{"compound": "InGaZnO4 with an amorphous structure", "system": "In atom (with a share of the trapped electrons; neighbours O at 2.06, 2.20 and 2.30 Å; nearest metal Zn at 2.64 Å; 3.51 Å from the defect) at interstitial H (charge -1; as a hydroxyl; nearest metals Ga at 2.6 Å, Ga at 2.7 Å, In at 2.9 Å, Ga at 3.0 Å and Ga at 3.4 Å)", "method": "HSE06 on r2SCAN geometries", "remark": "such values missed their lab check, which had only other elements; a learned potential made the glass; metals trap two of the electrons, and in HSE06 such forms are almost never as stable as charge +1; includes a lasting rearrangement of the glass", "¹¹⁵In C_Q [MHz]": 410, "EFG asymmetry parameter η": 0.83}